Computed values

Crystal & System & Theory & Remark & log10(s$_{r}$) at 300 °C, with s$_{r}$ the reactive sticking coefficient without blocking by the layer \\
\hline
reaction MoCp(CO)2(NO)* → MoCp(CO)2* + NO* on Mo(321) precovered with 1.8 (Cp) per nm² & 1.67 nm² of surface per periodic cell & harmonic transition-state theory on RPBE//rev-vdW-DF2 & the saddle has no imaginary mode on a rigid slab; may be too fast, as any rise to the separated fragments isn't counted & 0.0 \\